{"compound": "SiH2(NMe2)2 adsorbed on Ir(111), with a quarter layer of O in fcc hollows (2×2)", "system": "0.98 intact molecules per nm²", "method": "rev-vdW-DF2", "remark": "at best metastable, as a reacted form is lower in r2SCAN+rVV10", "shortest bond from adsorbate H to surface Ir [Å]": 1.70}